DFT results

transition-state theory on optB88-vdW//r²SCAN+rVV10 gives the reaction [CHO2]* + Mo(CO)6 → [CHO2]Mo(CO)5* + CO at a full inhibitor layer of HCOOH (bound by HCOOH → CHO2* + ½ H2; 7.2 per nm²), less one molecule per cell, on bare Mo(110) (1.54 nm² cell, gas at 10 Pa) (remark: not checked against measurements; with estimated vibrations) a Arrhenius activation energy of the reaction from the adsorbed state (250 °C) of 1.77 eV, a log10 of the rate constant of the reaction from the adsorbed state in s⁻¹ (250 °C) of -4.0, a log10 of the reverse rate constant in s⁻¹ (250 °C) of -1.7, a Arrhenius activation energy of desorption of the gaseous product (250 °C) of 1.59 eV, a log10 of the rate constant of desorption of the gaseous product in s⁻¹ (250 °C) of 2.3 and a log10 of the reaction probability per collision (250 °C) of -14.1.